Q: What does r²SCAN+rVV10 give for polar orthorhombic (Pca21) HfO2 with Sc on 3.12% of the cation sites and F on 1.56% of the anion sites (stress-free, one quasi-random Hf31ScO63F cell, uniform polarization reversal with the polar and spacer layers swapping roles) (remark: not checked against measurements; another path to the same state is lower)?
A: The polarization switching barrier is 98.0 meV per formula unit.

Task: estimate the HSE06 on r²SCAN geometries result for an O atom (bonded to 1 In, 2 Ga and 1 Zn; 2.96 Å from the defect) at an O vacancy holding one H (charge +1; as H on metal; the missing O was bonded to 2 In and 1 Ga; nearest metals Ga at 1.8 Å, In at 2.1 Å, In at 2.2 Å, Ga at 3.1 Å and Ga at 3.2 Å) in amorphous In-Ga-Zn oxide (In:Ga:Zn = 1:3:2) (remark: such values missed their lab check; a learned potential made the glass).
Answer: C_Q(¹⁷O) -1.52 MHz

Task: estimate the ωB97M-V/SMD//B3LYP-D4 with 12 explicit outer waters result for aqueous [Ti(C6H5O)(OH)3(H2O)] (trigonal bipyramidal, singlet, ligand bound by 1 phenolic O; ligand, in any protonation state: phenolate).
Answer: summed IAO partial charge of the outer waters 0.11 e

Q: What does rev-vdW-DF2 give for the band of the symmetric N-H stretch of NH2 bonded to Si (one mode per cell) at the reacting site before the step N-HfCl3* + NH3 → N-HfCl2(NH2)* + HCl (earlier: HfCl4 binds at N-H and loses Cl as HCl) on β-Si3N4(0001) (NH2: 6.0 nm⁻², NH: 6.0 nm⁻²) (1.5 nm² supercell) (remark: such values missed their lab check in r2SCAN+rVV10)?
A: The ν̃_harm is 3438 cm⁻¹.

Q: What does r²SCAN-D4//ωB97X-D3(BJ) give for dissociative ionization of gas-phase BH3(NH3) by electron impact to give BH2(NH3)⁺ + H + 2e⁻ (remark: not checked against measurements)?
A: The thermodynamic energy threshold E_thr at 0 K is 9.97 eV.

Q: What does rev-vdW-DF2 give for H adatom overlayer on Ni/Si-terminated NiSi(111) (1.16 nm² surface supercell) (remark: the surface itself rearranges)?
A: The Φ at 10.4 adsorbates per nm² is 4.81 eV, the adsorbate Bader charge, averaged over the adlayer, at 10.4 adsorbates/nm² is -0.53 e, the Φ at 23.3 adsorbates per nm² is 4.59 eV and the adsorbate Bader charge, averaged over the adlayer, at 23.3 adsorbates/nm² is -0.47 e.

Task: estimate the r²SCAN with half a core hole result for an O atom (neighbours Ga at 1.86 Å (which has 4 O), In at 2.09 Å (6 O), In at 2.15 Å (6 O); 3.41 Å from the defect) at an O vacancy (charge +2; the missing O was bonded to 3 In and 1 Ga; nearest metals In at 2.4 Å, In at 2.4 Å, In at 2.7 Å, Ga at 3.0 Å and Ga at 3.5 Å) in amorphous ternary oxide containing indium and gallium in a mole ratio of 3 to 1 (smeared by 1 eV, energy axis anchored to the peak position measured for ZnO) (remark: not checked against measurements; a learned potential made the glass; includes a lasting rearrangement of the glass).
Answer: absolute height of the 1st of 2 peaks in the oxygen K-edge absorption spectrum 0.95 Mb and O K-edge absorption cross section at the 2nd of 2 peaks 1.10 Mb

Task: estimate the HSE06 hybrid DFT result for near-interface V_O, a-Al2O3 on bixbyite In2O3(001) (5.1 Å into the amorphous Al2O3 from interface 2, total charge +1, reaction: H in the O vacancy → the vacancy + H on a nearby anion) (remark: one path at one site in one model; the products have a lower arrangement; not checked against measurements).
Answer: backward barrier 0.04 eV and reaction energy, ΔE 2.43 eV

Task: estimate the LDA on r²SCAN+rVV10 geometries result for a vacuum-separated Hf0.5Zr0.5O2 (001) slab containing 6 cation planes and constructed from the non-centrosymmetric orthorhombic structure (space group Pca2_1) (polar axis c, Hf and Zr in alternate planes, with 2 × (O replaced by NH) on each face per 26 Å² cell, faces named by its polarization as cut) (remark: not checked against measurements; the film left that phase as it relaxed, and what it became depends on the search; sensitive to the arrangement of H).
Answer: E_vac at the face with positive polarisation charge referenced to E_vac at the face with negative polarisation charge 0.00 eV

Task: estimate the r²SCAN-D4//ωB97X-D3(BJ) result for the gas-phase dissociative ionization e⁻ + AlMe2(OH) → AlMe2 + OH⁺ + 2 e⁻ (remark: not checked against measurements).
Answer: thermodynamic energy threshold E_thr at 0 K 18.41 eV

Q: What does harmonic transition-state theory on rev-vdW-DF2 give for the reaction Ir(acac)3* → Ir(CH3C(O)CC(CH3)O)(acac)2* + H* on Ir(111) precovered with 3.7 NH per nm² (1.61 nm² cell, acac: acetylacetonate) (remark: this method missed its lab check on clean surfaces' barriers; the layer rearranges into a higher form than its reference, and a lower one may exist; the search may have missed a lower arrangement of the layer; any barrier to entering the layer is left out; may be too fast, as any rise to the separated fragments isn't counted)?
A: The common logarithm of the reaction probability per surface collision from the gas phase at 300 °C, layer blocking not included is -3.0.

Task: estimate the r²SCAN+rVV10 result for Y-doped monoclinic HfO2 (P21/c) with Y on 6.25% of cation sites and charge-compensating vacancies on 1.56% of O sites (+1% biaxial strain relative to the polar phase's (001) plane, lowest-energy orientation for this phase, one Hf30Y2O63 SQS cell) (remark: not checked against measurements).
Answer: average clamped static dielectric constant 17.7, static permittivity normal to the film at fixed strain, with its long axis along the film's normal and its twofold axis in the film's plane 14.9, average ion-clamped dielectric constant ε_∞ 4.54, minimum principal static dielectric constant (clamped, constant strain) 14.6, intermediate principal low-frequency dielectric constant at constant strain, ionic plus electronic 19.2 and maximum principal value of the clamped static dielectric tensor (constant strain) 19.4

Task: estimate the ωB97M-V/C-PCM//B3LYP-D4 with no outer waters result for [Hg(H2O)6]^2+ + C3H4N2 <=> [Hg(C3H4N2)(H2O)5]^2+ + H2O (aqueous) (ligand, in any protonation state: imidazole) (remark: the same calculation in ωB97M-V/SMD missed its lab check).
Answer: log10 K_assoc at T = 25 °C 10.3

Q: What does ωB97M-V//r²SCAN+rVV10 give for the etch step *Ni + *OH + HBr(g) → *Ni-Br + H2O(g) (HBr turning OH into H2O; once the site has reacted with 1 HBr) on adsorbate-free NiO(100) (surface unit cell of 1.38 nm²) (remark: not checked against measurements; a barrierless path may exist; no Hubbard U)?
A: The activation energy from the adsorbed state is 0.92 eV, the transition-state energy vs. reactants at infinite separation is 0.35 eV and the barrier for the reverse step, starting from the adsorbed products is 0.15 eV.

Q: What does r2SCAN meta-GGA give for Pd incorporated on the Ga sublattice (Pd_Ga) in beta-Ga2O3 (ground-state configuration in each charge state) (remark: the supercell may bias an open shell's anisotropy; not checked against measurements)?
A: The rate of change of formation energy with (001) in-plane biaxial tensile strain at charge 0 is -79 meV/% and the dE_f/dε (uniaxial stress ∥ [100], tensile ε > 0, q = 0) is 7 meV/%.

Task: estimate the DD-PBE0 result for interstitial F in amorphous In-Ga-Zn oxide (In:Ga:Zn = 2:2:1) (at a site where it rests at charge -1 as a fluoride ion, with F bonded to In at 2.19 Å, Ga at 2.21 Å, In at 2.21 Å, Fermi level at the conduction band minimum, against ½F2) (remark: a learned potential made the glass; not checked against measurements; one site in one model).
Answer: defect formation energy, q = -1 -3.49 eV